DFT-r2SCAN gives an O atom (bonded to 1 In, 1 Ga and 1 Zn at 1.84 to 2.05 Å) (the higher in coupling of 2 such) in low-density amorphous InGaZnO4 (4.75 g/cm³) (pristine structure from quench run 5) (remark: such values missed their lab check; a learned potential made the glass) a ¹⁷O quadrupole coupling constant (C_Q) of 5.52 MHz and a quadrupole asymmetry parameter η of 0.58.